| compound | symmetry | method | remark | ω_max(Γ) [cm-1] |
|---|---|---|---|---|
| SnB₂TiS₆ | R3̄, no. 148 | HSE06 hybrid DFT | without LO-TO splitting | 832 |